Relaxed structures from a DFT study of Co on Ta's site in Ta2O5 (C2/c)

They can include metastable forms and reference structures, such as a clean host or a free molecule. Learned potentials proposed many of the starting structures, and made any amorphous part.

A periodic cell (CoO50Ta19, charge -1, atomic moments summing to 4.8 μB), relaxed in r2SCAN with forces of up to 0.32 eV/Å left:
70
Lattice="6.4114 -7.3006 0.0282 -7.7548 -2.4335 5.341 -5.068 -7.3006 -5.3974" pbc="T T T"
Ta -0.695 -13.438 -4.125
Ta -3.625 -10.98 -3.967
O -5.355 -6.787 -4.045
Co -3.635 -6.079 -4.006
O -1.779 -14.95 -3.383
O -1.798 -10.081 -3.382
O 2.157 -11.936 -2.836
O -4.304 -9.485 -2.84
O -0.761 -12.432 -2.567
O -7.18 -10.004 -2.581
O -0.755 -7.583 -2.539
O -3.284 -11.839 -2.024
O 3.132 -9.393 -1.996
O -3.271 -6.967 -1.98
Ta -7.842 -8.5 -1.472
Ta -1.485 -6.078 -1.473
O -6.07 -12.675 -1.358
Ta -1.425 -10.94 -1.438
O 0.346 -10.244 -1.353
O -6.079 -7.783 -1.377
Ta -4.288 -13.368 -1.27
Ta 2.129 -10.978 -1.304
Ta -4.286 -8.473 -1.304
O 0.322 -5.371 -1.342
Ta 2.093 -6.049 -1.232
O -2.469 -14.263 -0.695
O -8.869 -11.828 -0.731
O -2.457 -9.394 -0.702
O 3.959 -6.952 -0.66
O -2.451 -4.511 -0.688
O -4.965 -9.987 -0.154
O -4.963 -5.137 -0.159
O -4.954 -14.898 -0.13
O 1.445 -7.565 -0.126
O 1.434 -2.694 -0.129
O -7.843 -14.34 0.103
O -1.455 -11.909 0.12
O -7.851 -9.452 0.104
O -1.455 -7.024 0.129
O -1.444 -2.158 0.132
O -10.354 -10.078 0.625
O -3.97 -12.525 0.671
O -3.964 -7.642 0.679
O 2.457 -5.207 0.688
O -3.954 -2.782 0.669
Ta -8.575 -10.945 1.216
Ta -2.124 -8.524 1.238
Ta -8.546 -6.126 1.239
Ta -2.116 -3.67 1.241
O -6.77 -11.652 1.289
O -0.339 -9.235 1.333
O -6.75 -6.799 1.313
O -0.34 -4.377 1.341
Ta -5.001 -10.958 1.402
Ta 1.445 -8.554 1.428
Ta -4.984 -6.084 1.42
O -3.135 -10.072 1.988
O -9.5 -7.638 1.978
O -3.121 -5.209 1.992
O -5.642 -9.473 2.545
O 0.768 -7.054 2.571
O -5.63 -4.595 2.552
O -2.116 -7.563 2.813
O -8.515 -5.119 2.785
O -4.624 -2.085 3.349
O -4.624 -6.955 3.358
Ta -2.798 -10.931 3.923
Ta -2.789 -6.065 3.94
O -1.023 -10.21 4.017
Ta -5.662 -3.594 4.127

A periodic cell (CoO50Ta19, charge +1, atomic moments summing to 2.7 μB), relaxed in r2SCAN with forces of up to 0.35 eV/Å left:
70
Lattice="6.4114 -7.3006 0.0282 -7.7548 -2.4335 5.341 -5.068 -7.3006 -5.3974" pbc="T T T"
Ta -0.609 -13.44 -4.112
Ta -3.624 -10.974 -4.001
O -5.277 -6.767 -3.974
Co -3.554 -6.041 -3.799
O -1.761 -14.947 -3.365
O -1.8 -10.066 -3.375
O 2.143 -11.952 -2.834
O -4.316 -9.487 -2.848
O -0.786 -12.413 -2.57
O -7.193 -10.02 -2.564
O -0.752 -7.584 -2.548
O -3.309 -11.817 -2.051
O -3.293 -6.923 -2.093
O 3.14 -9.396 -1.999
Ta -7.857 -8.508 -1.501
Ta -1.429 -6.067 -1.467
Ta -1.393 -10.921 -1.448
O -6.1 -7.811 -1.352
O 0.344 -5.351 -1.36
Ta -4.24 -13.287 -1.298
O -6.065 -12.725 -1.328
Ta 2.15 -10.971 -1.28
O 0.362 -10.234 -1.347
Ta -4.291 -8.49 -1.318
Ta 2.125 -6.046 -1.225
O -2.544 -14.293 -0.685
O -8.897 -11.813 -0.708
O -2.464 -9.383 -0.729
O -2.45 -4.52 -0.693
O 3.976 -6.951 -0.644
O -4.97 -9.998 -0.174
O -4.97 -5.148 -0.176
O 1.442 -7.542 -0.12
O 1.443 -2.597 -0.106
O -4.964 -14.981 0.088
O -7.827 -14.347 0.098
O -1.497 -11.926 0.106
O -7.989 -9.463 0.115
O -1.467 -7.03 0.102
O -1.443 -2.158 0.144
O -3.956 -7.65 0.638
O -3.957 -2.783 0.648
O -3.995 -12.555 0.658
O -10.425 -9.956 0.689
O 2.463 -5.178 0.677
Ta -8.478 -11.006 1.239
Ta -2.11 -8.532 1.235
Ta -8.543 -6.119 1.22
Ta -2.115 -3.677 1.241
O -6.729 -11.682 1.313
O -0.331 -9.232 1.311
O -6.765 -6.818 1.29
O -0.336 -4.377 1.322
Ta -4.956 -10.932 1.408
Ta 1.445 -8.534 1.423
Ta -4.98 -6.129 1.378
O -3.121 -10.084 1.971
O -9.577 -7.663 1.964
O -3.145 -5.205 1.989
O -5.625 -9.471 2.542
O -5.677 -4.612 2.484
O 0.754 -7.086 2.623
O -2.127 -7.555 2.795
O -8.53 -5.146 2.785
O -4.626 -6.945 3.342
O -4.638 -2.1 3.341
Ta -2.793 -10.94 3.936
Ta -2.8 -6.064 3.93
O -1.02 -10.204 3.99
Ta -5.672 -3.626 4.012

A periodic cell (CoO50Ta19, charge +3, atomic moments summing to 2.7 μB), relaxed in r2SCAN with forces of up to 0.74 eV/Å left:
70
Lattice="6.4114 -7.3006 0.0282 -7.7548 -2.4335 5.341 -5.068 -7.3006 -5.3974" pbc="T T T"
O 1.348 -13.83 -4.339
Ta -1.025 -13.254 -4.171
Ta -3.688 -10.797 -3.968
Co -3.339 -6.193 -3.568
O -1.763 -14.924 -3.377
O -1.779 -10.053 -3.371
O -4.306 -9.343 -2.879
O 2.236 -12.049 -2.797
O -0.766 -12.43 -2.558
O -7.19 -9.998 -2.544
O -0.73 -7.577 -2.509
O -3.285 -11.739 -2.085
O 3.147 -9.412 -2.019
O -3.185 -6.948 -1.954
Ta -7.857 -8.503 -1.486
Ta -4.181 -13.205 -1.369
Ta -1.358 -10.863 -1.436
O -6.075 -7.78 -1.38
Ta -1.331 -6.061 -1.358
O -6.042 -12.776 -1.295
Ta 2.19 -10.998 -1.26
O 0.409 -10.248 -1.349
Ta 2.139 -6.103 -1.343
O 0.403 -5.31 -1.333
Ta -4.336 -8.547 -1.189
O -2.63 -14.321 -0.679
O -8.891 -11.77 -0.702
O -2.436 -9.376 -0.703
O 3.968 -6.937 -0.679
O -2.405 -4.519 -0.667
O -4.956 -10.083 -0.209
O -4.939 -5.167 -0.181
O 1.449 -2.601 -0.154
O 1.464 -7.543 -0.147
O -7.928 -14.281 0.114
O -1.518 -11.941 0.074
O -7.931 -9.441 0.122
O -5.689 -15.462 0.235
O -1.409 -7.026 0.201
O -1.427 -2.131 0.155
O -4.03 -12.638 0.638
O -3.94 -2.783 0.642
O -3.948 -7.67 0.651
O 2.399 -5.178 0.728
O -10.388 -9.931 0.797
Ta -8.528 -6.123 1.198
O -6.718 -11.711 1.333
Ta -8.444 -10.979 1.251
O -0.319 -9.265 1.323
Ta -2.085 -8.545 1.275
O -6.756 -6.822 1.271
Ta -2.121 -3.647 1.255
Ta -4.926 -11.025 1.419
Ta 1.435 -8.53 1.406
Ta -4.976 -6.125 1.386
O -0.33 -4.33 1.374
O -3.138 -10.106 1.959
O -9.516 -7.706 2.025
O -3.136 -5.197 2.004
O -5.657 -9.484 2.445
O -5.67 -4.59 2.455
O 0.768 -7.066 2.597
O -2.134 -7.581 2.843
O -8.538 -5.154 2.761
O -4.63 -6.949 3.336
O -4.624 -2.077 3.334
Ta -2.767 -10.947 3.928
Ta -2.785 -6.041 3.911
O -1.001 -10.229 3.981
Ta -5.623 -3.626 3.985

A periodic cell (CoO50Ta19, charge +3, atomic moments summing to 4.6 μB), relaxed in r2SCAN with forces of up to 0.74 eV/Å left:
70
Lattice="6.4114 -7.3006 0.0282 -7.7548 -2.4335 5.341 -5.068 -7.3006 -5.3974" pbc="T T T"
Ta -1.058 -13.255 -4.154
O -5.479 -6.914 -4.152
Ta -3.682 -10.786 -3.985
Co -3.233 -6.114 -3.569
O -1.786 -14.918 -3.38
O -1.779 -10.028 -3.384
O 2.277 -12.051 -2.875
O -4.308 -9.346 -2.877
O -0.789 -12.411 -2.558
O -7.187 -9.983 -2.566
O -0.706 -7.575 -2.505
O -3.278 -11.723 -2.092
O 3.152 -9.426 -2.038
O -3.197 -6.957 -1.923
Ta -1.357 -10.829 -1.453
Ta -7.85 -8.498 -1.487
Ta -4.166 -13.193 -1.372
O 0.435 -10.25 -1.39
O -6.08 -7.769 -1.369
Ta 2.144 -6.09 -1.356
O -6.029 -12.782 -1.283
Ta -1.315 -6.083 -1.344
O 0.402 -5.302 -1.327
Ta 2.207 -10.981 -1.248
Ta -4.324 -8.503 -1.216
O -2.613 -14.307 -0.678
O -8.888 -11.773 -0.709
O -2.422 -9.359 -0.703
O 3.937 -6.932 -0.704
O -2.4 -4.523 -0.686
O -4.933 -10.063 -0.218
O -4.92 -5.172 -0.212
O 1.438 -2.574 -0.16
O 1.456 -7.533 -0.148
O -7.892 -14.317 0.12
O -1.488 -11.9 0.06
O -7.888 -9.438 0.114
O -1.436 -2.134 0.133
O -1.389 -7.018 0.226
O -6.004 -15.906 0.525
O -4.007 -12.623 0.629
O -3.947 -2.786 0.604
O -3.935 -7.663 0.664
O 2.378 -5.15 0.694
O -10.354 -9.848 0.767
Ta -8.437 -10.952 1.241
Ta -8.477 -6.072 1.191
Ta -2.105 -3.644 1.246
O -6.719 -11.706 1.312
O -0.319 -9.266 1.31
Ta -2.09 -8.543 1.283
O -6.72 -6.795 1.271
Ta -4.929 -11.009 1.39
Ta 1.428 -8.518 1.401
Ta -4.939 -6.108 1.384
O -0.326 -4.326 1.37
O -3.141 -10.1 1.956
O -9.412 -7.66 2.024
O -3.121 -5.192 2.002
O -5.661 -9.482 2.434
O -5.652 -4.568 2.441
O 0.768 -7.062 2.599
O -2.128 -7.579 2.85
O -8.511 -5.115 2.755
O -4.621 -6.937 3.332
O -4.616 -2.071 3.325
Ta -2.769 -10.922 3.921
Ta -2.774 -6.049 3.933
O -1 -10.215 3.963
Ta -5.618 -3.613 3.979

A periodic cell (CoO50Ta19, charge +6), relaxed in r2SCAN with forces of up to 0.35 eV/Å left:
70
Lattice="6.4114 -7.3006 0.0282 -7.7548 -2.4335 5.341 -5.068 -7.3006 -5.3974" pbc="T T T"
Ta -0.862 -13.55 -4.06
Ta -3.587 -10.919 -4.016
O -5.396 -6.916 -3.738
Co -4.005 -5.956 -3.54
O -1.746 -10.089 -3.383
O -1.798 -14.987 -3.305
O -4.267 -9.473 -2.897
O 1.788 -11.902 -2.724
O -0.758 -12.404 -2.61
O -7.172 -10.028 -2.572
O -0.881 -7.589 -2.601
O -3.262 -11.816 -2.097
O 3.169 -9.409 -1.976
O -3.425 -6.865 -2.025
Ta -1.349 -10.834 -1.497
O -6.083 -12.694 -1.396
Ta -7.886 -8.574 -1.434
Ta -1.426 -6.131 -1.413
O 0.343 -5.399 -1.38
Ta -4.228 -13.214 -1.341
O 0.384 -10.154 -1.311
Ta -4.355 -8.562 -1.298
O -6.131 -7.871 -1.291
Ta 2.122 -6.058 -1.268
Ta 2.169 -10.853 -1.077
O -2.59 -14.308 -0.697
O -8.859 -11.873 -0.683
O -2.45 -9.383 -0.746
O 4.074 -6.902 -0.651
O -2.429 -4.516 -0.747
O -4.946 -10.093 -0.197
O -4.952 -5.179 -0.183
O 1.53 -7.508 -0.066
O 1.5 -2.569 -0.126
O -7.117 -14.602 0.137
O -1.453 -11.867 0.094
O -7.971 -9.546 0.147
O -5.833 -14.842 0.206
O -1.425 -7.047 0.152
O -1.387 -2.097 0.159
O -4.028 -12.635 0.627
O -3.95 -7.718 0.625
O 2.673 -5.125 0.632
O -3.939 -2.786 0.684
O -10.21 -8.747 0.948
Ta -8.501 -5.99 1.082
Ta -8.331 -11.098 1.228
Ta -2.11 -8.568 1.214
O -6.829 -6.925 1.21
Ta -1.981 -3.588 1.196
O -0.351 -9.306 1.291
Ta -5.07 -6.265 1.299
O -0.26 -4.393 1.29
O -6.66 -11.806 1.385
Ta -4.907 -10.948 1.438
Ta 1.355 -8.521 1.471
O -9.752 -7.77 1.834
O -3.082 -5.199 1.939
O -3.107 -10.133 1.963
O -5.706 -4.675 2.341
O -5.634 -9.491 2.515
O 0.717 -7.12 2.641
O -2.125 -7.609 2.81
O -8.562 -5.21 2.76
O -4.613 -6.939 3.295
O -4.632 -2.162 3.342
Ta -2.772 -5.964 3.614
Ta -2.715 -10.94 3.89
Ta -5.624 -3.752 3.865
O -0.946 -10.242 3.982

A periodic cell (CoO50Ta19, charge +5, atomic moments summing to 2.7 μB), relaxed in r2SCAN with forces of up to 0.77 eV/Å left:
70
Lattice="6.4114 -7.3006 0.0282 -7.7548 -2.4335 5.341 -5.068 -7.3006 -5.3974" pbc="T T T"
Ta -1.059 -13.274 -4.147
Ta -3.647 -10.779 -3.955
O 1.384 -13.474 -3.93
Co -3.068 -6.201 -3.892
O 1.889 -12.355 -3.454
O -1.784 -10.09 -3.387
O -1.792 -14.938 -3.3
O -4.326 -9.341 -2.908
O -7.119 -10.13 -2.557
O -0.803 -12.431 -2.544
O -0.755 -7.61 -2.543
O -3.247 -6.877 -2.122
O -3.319 -11.74 -2.026
O 3.125 -9.477 -2.028
Ta -7.782 -8.71 -1.574
Ta -1.408 -10.867 -1.454
O 0.384 -10.243 -1.385
O -6.102 -7.792 -1.412
Ta -1.41 -6.155 -1.393
O 0.319 -5.346 -1.357
Ta -4.39 -13.105 -1.275
O -6.174 -12.642 -1.334
Ta 2.055 -6.089 -1.302
Ta -4.329 -8.47 -1.247
Ta 2.155 -10.769 -0.935
O -8.93 -11.814 -0.708
O -2.448 -9.366 -0.713
O -2.478 -4.534 -0.68
O 3.938 -6.967 -0.626
O -2.829 -14.509 -0.505
O -4.973 -5.178 -0.287
O -4.186 -15.021 -0.21
O -4.951 -10.021 -0.211
O 1.421 -2.678 -0.19
O 1.437 -7.537 -0.091
O -7.902 -14.354 0.097
O -1.51 -11.95 0.07
O -7.869 -9.508 0.112
O -1.439 -7.036 0.206
O -1.485 -2.197 0.181
O -3.964 -7.645 0.617
O -4.003 -12.557 0.657
O -10.326 -10.075 0.7
O 2.391 -5.187 0.734
O -4.015 -2.749 0.707
Ta -8.386 -11.029 1.222
Ta -1.995 -3.803 1.207
O -6.678 -11.768 1.329
Ta -2.121 -8.558 1.275
O -6.778 -6.813 1.25
Ta -4.999 -6.103 1.323
Ta -8.494 -6.005 1.273
Ta -4.937 -10.941 1.418
O -0.351 -9.257 1.377
O -0.267 -4.442 1.381
Ta 1.332 -8.383 1.551
O -3.144 -10.109 2.021
O -9.499 -7.642 2.043
O -3.17 -5.222 1.959
O -5.7 -4.589 2.42
O -5.692 -9.492 2.489
O 0.704 -6.967 2.639
O -2.147 -7.58 2.836
O -8.491 -5.125 2.853
O -4.68 -6.961 3.321
O -4.611 -2.126 3.313
Ta -2.895 -6.109 3.902
Ta -2.772 -10.911 3.995
Ta -5.657 -3.668 3.984
O -1.015 -10.201 4.128

A periodic cell (CoO50Ta19, charge +5, atomic moments summing to 4.6 μB), relaxed in r2SCAN with forces of up to 0.29 eV/Å left:
70
Lattice="6.4114 -7.3006 0.0282 -7.7548 -2.4335 5.341 -5.068 -7.3006 -5.3974" pbc="T T T"
Ta -1.036 -13.277 -4.138
Ta -3.642 -10.783 -3.972
Co -3.052 -6.255 -4.013
O 1.27 -13.585 -3.897
O 1.858 -12.502 -3.489
O -1.789 -10.087 -3.392
O -1.782 -14.931 -3.298
O -4.333 -9.358 -2.902
O -0.901 -7.579 -2.561
O -0.791 -12.424 -2.536
O -7.119 -10.116 -2.533
O -3.161 -6.993 -2.112
O -3.307 -11.733 -2.03
O 3.125 -9.476 -2.017
Ta -7.781 -8.682 -1.557
Ta -1.417 -10.897 -1.432
O 0.374 -10.224 -1.365
O -6.086 -7.78 -1.394
Ta -1.406 -6.042 -1.376
Ta -4.389 -13.094 -1.278
O -6.171 -12.629 -1.33
Ta 2.082 -6.096 -1.296
O 0.347 -5.333 -1.337
Ta -4.353 -8.551 -1.207
Ta 2.127 -10.75 -0.923
O -8.913 -11.821 -0.718
O -2.46 -9.388 -0.691
O -2.476 -4.504 -0.663
O 3.939 -6.95 -0.63
O -2.782 -14.484 -0.52
O -4.141 -14.965 -0.276
O -4.944 -5.193 -0.318
O -4.979 -10.069 -0.199
O 1.419 -2.701 -0.222
O 1.446 -7.542 -0.099
O -7.888 -14.343 0.1
O -1.505 -11.957 0.08
O -7.849 -9.499 0.121
O -1.449 -7.022 0.182
O -1.488 -2.173 0.193
O -10.342 -10.162 0.616
O -3.97 -7.656 0.624
O -3.991 -12.543 0.662
O 2.402 -5.182 0.733
O -4.019 -2.74 0.728
Ta -8.428 -11.046 1.158
Ta -1.999 -3.775 1.235
Ta -2.111 -8.548 1.252
O -6.762 -6.804 1.265
Ta -4.988 -6.093 1.322
Ta -8.494 -6.024 1.325
O -6.713 -11.758 1.357
O -0.347 -9.254 1.375
O -0.275 -4.435 1.382
Ta -4.944 -10.966 1.457
Ta 1.334 -8.367 1.557
O -3.169 -10.086 2.028
O -3.156 -5.217 1.955
O -9.511 -7.553 2.083
O -5.676 -4.579 2.409
O -5.739 -9.502 2.497
O 0.706 -6.928 2.611
O -2.123 -7.581 2.828
O -8.459 -5.079 2.87
O -4.666 -6.967 3.308
O -4.611 -2.103 3.319
Ta -2.878 -6.131 3.89
Ta -2.761 -10.896 4
Ta -5.663 -3.657 3.986
O -1.012 -10.178 4.125

A periodic cell (CoO50Ta19, charge +5, atomic moments summing to 2.7 μB), relaxed in r2SCAN with forces of up to 0.83 eV/Å left:
70
Lattice="6.4114 -7.3006 0.0282 -7.7548 -2.4335 5.341 -5.068 -7.3006 -5.3974" pbc="T T T"
Ta -0.799 -13.567 -4.068
Ta -3.57 -10.934 -4.026
O -5.398 -6.91 -3.818
Co -3.97 -5.938 -3.505
O -1.748 -10.071 -3.383
O -1.794 -14.982 -3.304
O -4.271 -9.494 -2.893
O 1.84 -11.899 -2.664
O -0.76 -12.388 -2.627
O -7.161 -10.028 -2.578
O -0.828 -7.584 -2.592
O -3.269 -11.825 -2.095
O 3.159 -9.398 -1.963
O -3.399 -6.881 -1.986
Ta -1.342 -10.855 -1.512
O -6.091 -12.662 -1.424
Ta -7.871 -8.573 -1.434
Ta -1.438 -6.136 -1.417
O 0.341 -5.4 -1.385
Ta -4.245 -13.213 -1.331
O 0.372 -10.142 -1.283
Ta -4.335 -8.556 -1.316
O -6.119 -7.864 -1.307
Ta 2.125 -6.055 -1.252
Ta 2.16 -10.836 -1.061
O -2.605 -14.325 -0.693
O -8.861 -11.868 -0.689
O -2.452 -9.393 -0.742
O 4.064 -6.925 -0.651
O -2.433 -4.515 -0.738
O -4.949 -10.077 -0.186
O -4.961 -5.153 -0.159
O 1.512 -7.503 -0.057
O 1.497 -2.562 -0.118
O -7.171 -14.519 0.112
O -1.454 -11.882 0.088
O -7.911 -9.557 0.132
O -1.425 -7.048 0.144
O -5.855 -14.72 0.217
O -1.376 -2.118 0.152
O -4.024 -12.619 0.628
O -3.949 -7.709 0.63
O 2.678 -5.12 0.621
O -3.927 -2.767 0.709
O -10.264 -8.924 0.918
Ta -8.516 -6.004 1.071
Ta -8.328 -11.079 1.235
Ta -2.112 -8.577 1.215
O -6.833 -6.922 1.205
Ta -1.978 -3.602 1.197
O -0.345 -9.292 1.303
Ta -5.07 -6.26 1.303
O -0.252 -4.4 1.282
O -6.658 -11.81 1.396
Ta -4.908 -10.945 1.434
Ta 1.369 -8.515 1.481
O -9.816 -7.853 1.759
O -3.093 -5.195 1.938
O -3.101 -10.138 1.96
O -5.718 -4.682 2.362
O -5.62 -9.486 2.525
O 0.71 -7.118 2.656
O -8.591 -5.232 2.747
O -2.128 -7.597 2.8
O -4.61 -6.936 3.299
O -4.624 -2.163 3.348
Ta -2.784 -5.958 3.625
Ta -2.73 -10.943 3.898
Ta -5.633 -3.743 3.876
O -0.958 -10.252 3.958

A periodic cell (CoO50Ta19, charge +5, atomic moments summing to 4.6 μB), relaxed in r2SCAN with forces of up to 0.31 eV/Å left:
70
Lattice="6.4114 -7.3006 0.0282 -7.7548 -2.4335 5.341 -5.068 -7.3006 -5.3974" pbc="T T T"
O -4.649 -7.428 -4.309
Ta -1.02 -13.387 -4.085
Ta -3.579 -10.77 -3.959
Co -3.244 -6.379 -3.838
O -5.687 -7.118 -3.636
O -1.774 -10.02 -3.339
O -1.883 -14.812 -3.24
O -4.298 -9.41 -2.816
O -0.7 -12.302 -2.637
O -7.151 -9.895 -2.585
O -0.79 -7.512 -2.55
O -3.244 -11.791 -2.07
O 3.14 -9.407 -1.999
O -3.331 -6.875 -2.023
Ta -1.354 -10.858 -1.401
Ta -7.866 -8.502 -1.39
Ta -1.435 -6.029 -1.418
O 0.335 -5.3 -1.355
O -6.086 -12.638 -1.324
O 0.422 -10.195 -1.339
O -6.109 -7.763 -1.251
Ta 2.102 -5.99 -1.285
Ta -4.232 -13.135 -1.25
Ta -4.341 -8.481 -1.196
Ta 2.199 -10.724 -0.889
O -8.832 -11.894 -0.685
O -2.444 -9.36 -0.69
O -2.684 -14.333 -0.616
O 4.052 -6.825 -0.64
O -2.449 -4.428 -0.648
O -4.956 -10.025 -0.166
O -4.953 -5.13 -0.248
O 1.428 -2.571 -0.151
O 1.513 -7.403 -0.018
O -1.493 -11.944 0.084
O -7.769 -9.493 0.147
O -1.419 -2.047 0.125
O -1.464 -6.968 0.166
O -7.02 -14.647 0.263
O -5.722 -14.718 0.398
O -10.154 -9.993 0.504
O 2.599 -5.021 0.625
O -4.013 -12.539 0.678
O -3.963 -7.622 0.666
O -3.974 -2.663 0.737
Ta -2.126 -8.489 1.229
Ta -8.587 -6.079 1.242
Ta -1.914 -3.526 1.224
Ta -8.412 -10.985 1.259
O -0.362 -9.234 1.285
O -6.814 -6.833 1.266
Ta -5.086 -6.114 1.324
O -6.7 -11.765 1.368
O -0.236 -4.339 1.369
Ta -4.983 -10.928 1.453
Ta 1.291 -8.367 1.554
O -3.149 -10.052 1.996
O -9.692 -7.573 2.027
O -3.03 -5.121 1.954
O -5.585 -4.584 2.429
O -5.675 -9.455 2.538
O 0.614 -7.034 2.711
O -8.518 -5.092 2.791
O -2.119 -7.579 2.858
O -4.607 -6.902 3.294
O -4.602 -2.068 3.316
Ta -2.768 -5.905 3.624
Ta -2.723 -10.829 3.861
O -0.947 -10.174 3.93
Ta -5.592 -3.627 3.995

A periodic cell (CoO120Ta47, charge -2, atomic moments summing to 3.9 μB), relaxed in r2SCAN with forces of up to 0.16 eV/Å left:
168
Lattice="-12.8228 0 -0.0563 -3.7247 7.3006 -10.7666 -3.7247 -7.3006 -10.7666" pbc="T T T"
O -17.767 -0.409 -20.946
O -7.78 0.476 -20.172
O -10.579 -0.354 -19.541
O -13.102 0.27 -19
O -15.975 -0.283 -18.735
O -12.088 -2.09 -18.186
O -18.488 0.35 -18.194
Ta -16.697 1.235 -17.677
Ta -10.246 -1.178 -17.617
Ta -6.677 -1.152 -17.46
O -8.471 -0.486 -17.507
O -14.893 1.928 -17.528
Ta -13.121 1.247 -17.432
O -17.67 -2.083 -16.905
O -11.261 0.348 -16.859
O -17.672 2.791 -16.879
O -7.341 -2.684 -16.31
O -13.764 -0.272 -16.311
O -7.359 2.165 -16.296
O -16.67 0.279 -16.072
O -10.252 -2.162 -16.048
O -10.244 2.7 -16.027
O -12.754 -2.788 -15.503
O -6.352 -0.345 -15.473
O -12.762 2.095 -15.489
Ta -17.321 -1.214 -14.966
Ta -10.898 -3.664 -14.925
O -15.553 -1.942 -14.859
Ta -10.924 1.2 -14.92
Ta -17.337 3.635 -14.949
O -9.123 -4.365 -14.841
Ta -7.342 -3.648 -14.752
O -9.142 0.495 -14.823
O -15.555 2.936 -14.841
Ta -13.77 -1.251 -14.746
Ta -7.365 1.198 -14.738
Ta -13.787 3.661 -14.733
O -5.512 -2.771 -14.159
O -11.936 -0.349 -14.181
O -11.911 4.51 -14.181
O -5.521 2.086 -14.147
O -14.432 -4.606 -13.646
O -8.027 -2.161 -13.62
O -14.445 0.259 -13.636
O -8.026 2.701 -13.607
O -14.406 5.137 -13.606
O -17.319 -5.13 -13.387
O -10.903 -2.704 -13.355
O -17.327 -0.267 -13.38
O -17.329 4.599 -13.372
O -10.912 2.156 -13.344
O -7.003 -4.515 -12.795
O -13.422 -2.104 -12.811
O -7.015 0.345 -12.781
O -13.418 2.769 -12.807
O -7.012 5.218 -12.779
Ta -11.568 -6.066 -12.238
O -9.793 -5.353 -12.16
Ta -5.172 -3.632 -12.202
O -16.212 -2.936 -12.161
Ta -11.601 -1.218 -12.227
Ta -5.173 1.231 -12.208
O -16.218 1.934 -12.164
Ta -11.577 3.668 -12.228
Ta -5.164 6.104 -12.203
O -9.814 -0.498 -12.145
Ta -14.439 1.231 -12.072
O -9.799 4.373 -12.141
Ta -8.015 -6.052 -12.033
Ta -14.455 -3.694 -12.034
Ta -8.043 -1.201 -12.048
Ta -8.024 3.675 -12.042
Ta -14.443 6.149 -12.014
O -12.567 -4.516 -11.495
O -6.185 -2.083 -11.467
O -12.601 0.345 -11.491
O -6.187 2.778 -11.465
O -12.582 5.195 -11.512
O -15.061 -5.168 -10.954
O -15.105 -0.272 -10.953
O -15.122 4.577 -10.975
O -8.696 -2.696 -10.93
O -8.697 2.163 -10.929
O -8.691 7.039 -10.934
O -11.549 -7.02 -10.672
O -11.579 -2.16 -10.66
O -11.577 2.696 -10.659
O -5.17 -4.599 -10.644
O -5.176 0.269 -10.636
O -5.171 5.131 -10.636
O -7.695 -5.201 -10.121
O -14.087 -2.781 -10.124
O -7.683 -0.347 -10.1
O -14.093 2.083 -10.127
O -7.687 4.522 -10.097
Ta -12.311 6.101 -9.563
Ta -5.731 -6.152 -9.517
O -10.469 -4.373 -9.456
Ta -12.258 -3.695 -9.531
Ta -5.844 -1.243 -9.523
O -10.476 0.488 -9.453
Ta -12.253 1.197 -9.548
Ta -5.848 3.638 -9.517
O -10.488 5.383 -9.482
Co -15.094 -6.032 -9.413
Ta -8.685 -3.695 -9.371
O -4.065 -1.939 -9.431
Ta -15.107 -1.247 -9.385
Ta -8.702 1.195 -9.361
O -4.073 2.922 -9.428
Ta -15.118 3.634 -9.399
Ta -8.725 6.078 -9.362
O -13.207 -5.189 -8.779
O -6.855 -2.778 -8.784
O -13.27 -0.343 -8.811
O -6.861 2.085 -8.785
O -13.275 4.51 -8.812
O -2.97 -4.585 -8.228
O -9.363 -2.165 -8.249
O -2.957 0.266 -8.22
O -9.371 2.7 -8.249
O -2.963 5.128 -8.229
O -12.238 -2.687 -7.978
O -5.842 -0.267 -7.957
O -12.255 2.162 -7.979
O -5.845 -5.137 -7.945
O -5.845 4.593 -7.946
O -8.372 -4.521 -7.415
O -14.756 -2.079 -7.45
O -8.351 0.347 -7.417
O -14.767 2.776 -7.446
Ta -12.916 -1.206 -6.864
Ta -12.931 3.678 -6.873
Ta -6.492 -3.66 -6.85
O -11.141 -0.491 -6.767
Ta -6.512 1.234 -6.837
O -11.151 4.373 -6.775
Ta -2.954 -3.665 -6.702
O -4.741 -2.923 -6.739
Ta -9.362 -1.214 -6.681
Ta -2.958 1.232 -6.652
O -4.735 1.94 -6.748
Ta -9.375 3.671 -6.68
O -7.529 -2.092 -6.1
O -13.94 0.349 -6.128
O -7.529 2.78 -6.106
O -10.048 -2.697 -5.553
O -10.036 2.162 -5.567
O -3.628 -0.266 -5.535
O -12.925 -2.158 -5.288
O -6.509 0.267 -5.272
O -12.929 2.705 -5.304
O -2.611 -2.769 -4.679
O -9.019 -0.346 -4.731
O -2.611 2.09 -4.711
Ta -7.185 -1.248 -4.159
Ta -13.594 1.199 -4.185
O -5.405 -1.941 -4.058
O -11.817 0.495 -4.093
Ta -3.628 -1.238 -3.967
Ta -10.038 1.199 -3.991
O -1.783 -0.343 -3.383
O -8.194 2.091 -3.428
O -4.282 0.268 -2.838
O -7.18 -0.269 -2.596
O -9.685 0.354 -2.056
O -12.494 -0.483 -1.419
O -2.45 0.346 -0.697
